When a neutral Cu antisite on the Ga site (8-fold site) in intermetallic Ir$_{4}$CuGa$_{3}$ [I4/mmm] (pure-element reservoirs, 32-atom supercell) is calculated with DFT (PBEsol), the formation energy is 1.69 eV. We ran SevenNet-0 (machine-learned potential) on a neutral Ca-on-In antisite in CaPd4In2Sn [R-3m] (32-atom cell, from the pure elements) and found that its formation energy is -0.24 eV. We ran hybrid DFT (HSE06) on a neutral Ir antisite on the Zn site in intermetallic ZnIr$_{2}$Sn$_{2}$ [P-3m1] (pure-element reservoirs, 30-atom supercell) (remark: doubtful: it includes the strain energy of another functional's geometry) and found that its formation energy is 1.51 eV. We ran SevenNet-0+D3(BJ) (machine-learned potential) on a neutral S antisite on the Te site (site 4 of 4) in Hf$_{4}$SSe$_{3}$Te$_{4}$ [Pm] (pure-element reservoirs, 24-atom supercell) and found that its formation energy is -1.19 eV. We ran DFT (r2SCAN) on the neutral vanadium self-interstitial in cesium vanadium iodide CsVI$_{3}$ [P6$_{3}$/mmc] (pure-element reservoirs, 30-atom supercell) (remark: not the ground state) and found that its formation energy is 3.05 eV. When a neutral Ni vacancy (site 1 of 3) in Ni7B3 [P63mc] (40-atom cell, B-rich) is calculated with hybrid DFT (HSE06) (remark: doubtful: it includes the strain energy of another functional's geometry), the formation energy is 1.44 eV. When a neutral Se vacancy defect (next to 3 Cd and 1 Hg) in CdHgSSe [Cm] (pure-element reservoirs, 32-atom supercell) is calculated with hybrid DFT (HSE06) (remark: doubtful: it includes the strain energy of another functional's geometry), the formation energy is 2.07 eV. When a neutral Ta vacancy defect in intermetallic TaZn$_{2}$Ga$_{4}$ [I4/mmm] (pure-element reservoirs, 28-atom supercell) is calculated with PET-OMat-S (machine-learned potential), the formation energy is 1.36 eV. We ran r²SCAN+D3(BJ) on a neutral Cd antisite on the Sn site (site 3 of 3) in cadmium tin zinc oxide Cd$_{2}$Sn$_{3}$ZnO$_{6}$ [Cm] (pure-element reservoirs, 24-atom supercell) and found that its formation energy is 2.08 eV. We ran DFT (r2SCAN) on a neutral B interstitial in intermetallic AuAg$_{4}$In$_{7}$ [Amm2] (pure-element reservoirs, 24-atom supercell) and found that its formation energy is 1.73 eV. When a neutral Te vacancy defect (site 2 of 5) in W$_{3}$MoSe$_{3}$Te$_{5}$ [Cm] (pure-element reservoirs, 24-atom supercell) is calculated with optB88-vdW (remark: doubtful: it includes the strain energy of another functional's geometry), the formation energy is 2.15 eV. When the neutral Sb self-interstitial in Au$_{5}$SiSb [P4/mmm] (pure-element reservoirs, 28-atom supercell) is calculated with WC (remark: doubtful: it includes the strain energy of another functional's geometry), the formation energy is 1.84 eV. When a neutral Li antisite on the Mn site in lithium manganese antimonide LiMnSb [P4/nmm] (pure-element reservoirs, 24-atom supercell) is calculated with DFT (PBEsol), the formation energy is -0.94 eV. We ran PET-MAD-S 1.6 (machine-learned potential) on a neutral Se-on-Ta antisite (site 3 of 3) in Ta3MoS7Se [R3m] (36-atom cell, from the pure elements) (remark: doubtful: it includes the strain energy of another functional's geometry) and found that its formation energy is 5.21 eV. When a neutral vanadium vacancy defect in zirconium titanium vanadium nitride ZrTi$_{2}$VN$_{4}$ [F222] (pure-element reservoirs, 32-atom supercell) is calculated with vdW-DF (remark: doubtful: it includes the strain energy of another functional's geometry), the formation energy is 0.94 eV. We ran DFT (PBEsol) on a neutral Se vacancy in CdHgZn2Se4 [P-42m] (32-atom cell, from the pure elements) and found that its formation energy is 1.98 eV.